Computed values

| crystal | space group | case | method | remark | result |
|---|---|---|---|---|---|
| BSb | F-43m | (110) surface, 7.4 Å film | RPBE | - | surface energy γ 1.05 J m⁻² |
| Pt$_{4}$Ni$_{4}$Ge$_{3}$Si$_{5}$ | No. 6 | - | PBEsol | - | lattice constant a 5.416 Å; b-axis length 3.500 Å; unit cell dimension c 11.71 Å; ∠(a, c) of the conventional cell 90.39 ° |
| AlInPAs | No. 8 | - | PET-MAD-S 1.6 (machine-learned potential) | - | cell volume per atom 24.3 Å3/atom |
| MoRuN$_{2}$(11-20) | No. 194 | 4.3 Å film | r2SCAN+rVV10 | doubtful: it includes the strain energy of another functional's geometry | surface energy γ 2.45 J m⁻² |
| TaNbN$_{2}$(10-10) | No. 164 | 10.1 Å film | PBE | - | work function φ 3.30 eV |
| Sn4Se5S3 | Cm | sheet, 3 layers | r2SCAN+D3(BJ)-ATM | doubtful | hole eff. mass (directional harmonic avg.) 0.428 m_e |
| orthorhombic nickel germanide(100) | - | 10.5 Å film | LDA | - | surface energy γ 2.20 J m⁻² |
| zinc-blende SnGe(110) | - | 6.5 Å film, hydrogen-capped | PBEsol | - | centre-to-centre vertical distance between the film's highest and lowest atoms other than hydrogen 4.243 Å; shortest distance between non-H atoms 2.621 Å |
| KO$_{3}$Br(11-20) | No. 160 | 11.8 Å film | PBEsol | - | ⟨d$_{NN}$⟩ 1.886 Å; slab thickness between the outermost nuclei 10.77 Å; shortest interatomic distance 1.665 Å |
| Ga$_{2}$AlP$_{2}$Sb(11-20) | No. 156 | 8.1 Å film | PBE | - | surface energy γ 0.52 J m⁻² |
| ScGaN$_{2}$ | No. 156 | neutral interstitial O atom, 36-atom cell | PBEsol | - | displacement d$_{max}$ of the most displaced host atom 0.618 Å |
| W$_{2}$MoSi$_{6}$(100) | No. 69 | 6.8 Å film | PET-OMat-S (machine-learned potential) | - | surface energy γ 2.06 J m⁻² |
| ZrGe$_{2}$SiO$_{8}$ | No. 47 | - | PW91 | - | computed bandgap 1.15 eV |
| alpha-sodium metaaluminate | - | Ga substitutional on Al, 1 in 16 | PBEsol | - | computed widest gap in the density of states around E$_{F}$ 4.769 eV; computed highest occupied to lowest unoccupied eigenvalue gap 4.769 eV |
| Mg$_{4}$Zn$_{3}$HgSe$_{2}$Te$_{6}$ | No. 8 | - | MACE-MPA-0 (machine-learned potential) | - | incompressibility 39 GPa |
| Ti$_{3}$Mo$_{4}$(110) | No. 12 | 12.7 Å film | PBE | - | electronic density of states near the Fermi level (within about 0.2 eV) 1.199 states/eV per atom |
| Ti3Al5 | Pmmm | neutral Ti-on-Al antisite (site 2 of 4), 32-atom cell | PBEsol | - | electronic density of states near the Fermi level (within about 0.4 eV) 0.712 states/eV per atom |
| VW2N3 | Amm2 | (010) surface, 7.1 Å film | r2SCAN+SOC | doubtful: it includes the strain energy of another functional's geometry | surface energy γ 2.33 J m⁻² |
| hexagonal Gd2O3 | P-3m1 | (0001) surface, 11.5 Å film | r2SCAN | - | largest local spin magnetic moment μ$_{spin}$ 6.750 μ_B |
| TiCrH(010) | No. 38 | 6.4 Å film | PBE | doubtful | work function φ 3.69 eV |
| YSc$_{4}$N$_{5}$ | No. 71 | neutral Y-on-Sc antisite defect (site 1 of 2), 30-atom cell, from the pure elements | PET-OMAD-S (machine-learned potential) | - | E$_{form}$ 0.68 eV |
| Sc$_{3}$Ga$_{2}$AlN$_{6}$ | No. 8 | - | r2SCAN | doubtful: it includes the strain energy of another functional's geometry | ΔH$_{f}$ -1.40 eV atom⁻¹ |
| Ta$_{2}$NbN$_{3}$ | No. 187 | P substitutional on N (next to 3 Nb and 3 Ta), 1 in 12 | PBE | - | substitutional energy 2.68 eV |
| SnSi$_{3}$ | No. 156 | - | r2SCAN | - | cell volume per atom 23.5 Å3/atom |